DFT results

With PET-MAD-S 1.6 (machine-learned potential), we obtain for a neutral Ga-on-Al antisite (site 3 of 5) in GaAl5P3As3 (space group P3m1) (48-atom cell, from the pure elements) a formation energy of 0.4 eV. Calculations on neutral Fe on the Bi site in BiFeO2S (space group P4mm) (relative to the pure elements, supercell of 30 atoms) with PBE yield a formation energy of 1.4 eV. Calculations on a neutral vacant O site (next to 2 Nb) in B-Nb2O5 (O-rich case, periodic cell with 28 atoms) with PBE yield a formation energy of 5.8 eV. With MACE-MPA-0 (machine-learned potential), we obtain for neutral interstitial B in ε-CoSi (Si-rich case, periodic cell with 32 atoms) a formation energy of 2.8 eV. With PBE, we obtain for a neutral vacant Pt site in PtPd2 (space group P-3m1) (Pd-rich case, periodic cell with 24 atoms) a formation energy of 1.0 eV. With PBEsol, we obtain for a neutral Ba vacancy in BaAlBO3F2 (space group P-62c) (48-atom cell, from the pure elements) a formation energy of 11.7 eV. Calculations on a neutral O self-interstitial in MgZn3O4 (space group P3m1) (relative to the pure elements, supercell of 32 atoms) with PBE+D3 (remark: doubtful: it includes the strain energy of another functional's geometry) yield a formation energy of 1.7 eV. With PBE, we obtain for a neutral Si vacancy in Li15Si4 (space group I-43d) (38-atom cell, Li-rich) (remark: doubtful: it includes the strain energy of another functional's geometry) a formation energy of -0.1 eV. With LDA, we obtain for a neutral Se-on-Sn antisite (site 3 of 4) in Sn4GeSeTe4 (space group Cm) (30-atom cell, from the pure elements) (remark: doubtful: it includes the strain energy of another functional's geometry) a formation energy of 1.3 eV. With PET-OMat-S (machine-learned potential), we obtain for a neutral vacant P site (next to 3 Al and 1 Ga) in InGaAlP3 (space group P3m1) (relative to the pure elements, supercell of 36 atoms) a formation energy of 3.8 eV. With r2SCAN, we obtain for a neutral vacant Ir site in TiIrSi2 (space group Pmc2_1) (relative to the pure elements, supercell of 32 atoms) a formation energy of 1.8 eV. With PBE+D3(BJ), we obtain for a neutral vacant Hf site (site 2 of 2) in Hf3ZrSe8 (space group C2/m) (relative to the pure elements, supercell of 24 atoms) a formation energy of 7.1 eV.